{"compound": "YWSbO6", "space_group": "P2/c", "system": "(11-2) surface", "method": "DFT (r2SCAN)", "surface energy per unit area [J m⁻²]": 0.67}